First-principles data

We ran DFT-LDA on a two-dimensional structure of TaO2I in Cmcm (2 ML) and found that its calculated smallest direct gap is 0.891 eV. We ran r2SCAN meta-GGA on Au substituting for Hg in beta-HgS in F-43m (1 in 27) and found that its calculated gap between filled and empty levels is 0.000 eV. When Mg2ZnCdS4 in Cm is calculated with HSE06 hybrid DFT, the mean electron mass is 0.23 m_e. When the (110) facet of W5Mo in C2/m (12.0 Å thick layer) is calculated with vdW-DF2, the density of states within about 0.2 eV of the Fermi level is 0.754 states/eV per atom.